Calculated properties

r2SCAN+rVV10 run on Pca2_1 ZrO2 (001) slab in vacuum (6 cation layers), polar axis c, with 2 × (F⁻ added on the positive face and O replaced by F on the negative face) per 27 Å² cell, faces named by its polarization as cut (remark: not checked against measurements; the film left that phase as it relaxed, and what it became depends on the search) finished: average bond distance in metal layer 1 counting from the positively polarised surface = 2.095 Å, average bond distance in metal layer 2 counting from the positively polarised surface = 2.143 Å, average bond distance in metal layer 3 counting from the positively polarised surface = 2.142 Å, average bond distance in metal layer 4 counting from the positively polarised surface = 2.142 Å, average bond distance in metal layer 5 counting from the positively polarised surface = 2.143 Å, average bond distance in metal layer 6 counting from the positively polarised surface = 2.095 Å
r2SCAN+rVV10 run on free-standing (100) slab of monoclinic (P21/c) Hf0.5Zr0.5O2 with 6 cation layers, Hf and Zr in alternate planes, with 1 HCl taken up on each face per 27 Å² cell (remark: not checked against measurements; sensitive to the arrangement of H) finished: average nearest-neighbour bond length in cation plane 1 starting from the higher-vacuum-level face = 2.139 Å, average nearest-neighbour bond length in cation plane 2 starting from the higher-vacuum-level face = 2.133 Å, average nearest-neighbour bond length in cation plane 3 starting from the higher-vacuum-level face = 2.135 Å, average nearest-neighbour bond length in cation plane 4 starting from the higher-vacuum-level face = 2.134 Å, average nearest-neighbour bond length in cation plane 5 starting from the higher-vacuum-level face = 2.133 Å, average nearest-neighbour bond length in cation plane 6 starting from the higher-vacuum-level face = 2.142 Å
r2SCAN+rVV10 run on free-standing (110) slab of monoclinic (P21/c) HfO2 with 8 cation layers, with 3 H2O taken up on each face per 38 Å² cell (remark: not checked against measurements) finished: avg. bond length (cation layer no. 1 from the surface, top/bottom avg.) = 2.123 Å, avg. bond length (cation layer no. 2 from the surface, top/bottom avg.) = 2.125 Å, avg. bond length (cation layer no. 3 from the surface, top/bottom avg.) = 2.127 Å, avg. bond length (cation layer no. 4 from the surface, top/bottom avg.) = 2.127 Å